We ran HSE06 on $\mathrm{N_{O}}$–$\mathrm{H_{i}}$ in monoclinic ZrO$_2$ (charge -1, spin 1/2, on the O site with 3 Zr at a mean 2.09 Å, about C1 symmetry, nucleus: Zr with 7 O at 2.03 to 2.30 Å, 3.97 Å from the atom with the most spin) (remark: hardly checked against measurements for such a metal; this charge is never the stable one; much of the isotropic part may be the PAW potential's error; the isotropic part is numerically unsure by about 3 MHz; the orbital term is left out, and may be large; the isotropic part lacks core polarization) and found that its ⁹¹Zr isotropic hyperfine coupling constant is 6.01 MHz.

We ran PBEsol on HSE06 geometries on $\mathrm{Al_{Hf}}$–$\mathrm{Vac_{O}}$ in ordered Hf$_{0.5}$Zr$_{0.5}$O$_2$ (space group Pc) (polar orthorhombic phase, Hf and Zr in alternate (001) planes, charge +2, spin 1/2, on the O site with 2 Hf and 2 Zr at a mean 2.19 Å, about C1 symmetry, nucleus: Zr with 6 O at 2.01 to 2.23 Å, 3.22 Å from the atom with the most spin) (remark: the isotropic part is numerically unsure by about 3 MHz; the isotropic part lacks core polarization) and found that its ⁹¹Zr isotropic hyperfine coupling constant is 2.71 MHz.